Simulation summary

formula  space group  system  theory  calculated density [g cm⁻³]  atomisation energy per atom [eV atom⁻¹]
Sc2SnTe4  C2/m  spin-unpolarized  r2SCAN+rVV10  5.46  4.18